Simulation summary

formula & system & theory & length of the Si–N bond to the leaving group [Å] & unsigned wavenumber of the imaginary mode [cm-1] \\
\hline
fourth transition state in the aqueous cleavage of the Si-N bond of Si(NHSiH3)(NH2)2-NHSiH3 (a cluster model of silicon nitride) by HF2⁻ & 3 further explicit waters, etchant at 1 mol/L, associative path; at this point: Si-N breaks & B3LYP-D4/C-PCM & 2.808 & 47 \\